Calculated properties

Al substituting for Pb in Pb3Zn3V2TeO14 (P321) (1 in 6) was studied in r2SCAN meta-GGA, where its mean distance from the doped site to its 2 nearest neighbours equals 1.757 Å and its change in volume per atom equals 2.597 %.
Cd at the Ga position (Cd_Ga) (2-fold site) in Ga9Ni2Sr (P6/mmm, no. 191) (site fraction 1/18) was studied in r2SCAN meta-GGA (remark: doubtful: the cell's symmetry or starting geometry may have kept it from a lower structure), where its mean distance from the doped site to its 2 nearest neighbours equals 2.445 Å.
Si substituting for O (site 1 of 4) in Ba2ZnO3 (C2/c) (1 in 12) was studied in HSE06 hybrid DFT, where its mean distance from the doped site to its 2 nearest neighbours equals 2.057 Å and its change in volume per atom equals 10.39 %.
Within r2SCAN+rVV10, O at the F position (O_F) (site 3 of 3) in Ge2ZrF8 (C2/m, no. 12) (site fraction 1/32) (remark: doubtful: the cells may differ in a second way, such as a distortion that only some of them made, so their differences needn't come from the stated change) is found to have a mean distance from the doped site to its 2 nearest neighbours of 1.866 Å and a change in volume per atom of -2.875 %.
Te substituting for Mg in MgC2 (P42/mnm) (25% Te) was studied in r2SCAN meta-GGA (remark: doubtful), where its mean distance from the doped site to its 2 nearest neighbours equals 2.221 Å.
Si substituting for O (site 1 of 3) in Sr2SnO4 (P42/ncm) (1 in 16) was studied in r2SCAN meta-GGA, where its mean distance from the doped site to its 2 nearest neighbours equals 2.166 Å and its change in volume per atom equals 11.15 %.
Br at the F position (Br_F) (2-fold site) in orthorhombic ytterbium trifluoride (site fraction 1/24) was studied in DFT (PBEsol) (remark: doubtful: a label or description may not fit the structure that was computed), where its mean distance from the doped site to its 2 nearest neighbours equals 2.600 Å.
Br at the O position (Br_O) in IrScBa2O6 (Fm-3m, no. 225) (site fraction 1/18) was studied in r2SCAN meta-GGA, where its mean distance from the doped site to its 2 nearest neighbours equals 2.400 Å and its change in volume per atom equals 5.870 %.
S substituting for F in Rb2CaZnF6 (Fm-3m) (1 in 24) was studied in r2SCAN meta-GGA, where its mean distance from the doped site to its 2 nearest neighbours equals 2.403 Å and its change in volume per atom equals 3.917 %.
Within HSE06 hybrid DFT, S at the O position (S_O) in perovskite KTO (x_S = 8.33%) is found to have a mean distance from the doped site to its 2 nearest neighbours of 2.440 Å and a change in volume per atom of 9.771 %.
Re at the Zr position (Re_Zr) in Zr3O (P6_322, no. 182) (site fraction 1/18) was studied in r2SCAN meta-GGA (remark: doubtful), where its mean distance from the doped site to its 2 nearest neighbours equals 2.196 Å.
Sc at the Yb position (Sc_Yb) in PbYb3O (Pm-3m, no. 221) (x_Sc = 16.7%) was studied in r2SCAN meta-GGA (remark: doubtful), where its mean distance from the doped site to its 2 nearest neighbours equals 2.193 Å and its change in volume per atom equals -4.064 %.